Simulation summary

Tl2BeSe4 (I-42m, no. 121) by r2SCAN+rVV10 => theoretical density 6.63 g cm⁻³, E_compound − E_competing phases 175 meV atom⁻¹, atomization energy per atom 3.08 eV atom⁻¹
SrRhSnF (P4/nmm, no. 129) by r²SCAN => theoretical density 6.53 g cm⁻³, E_compound − E_competing phases 56 meV atom⁻¹, atomization energy per atom 4.80 eV atom⁻¹, DOS(E_F) 0.14 per eV per atom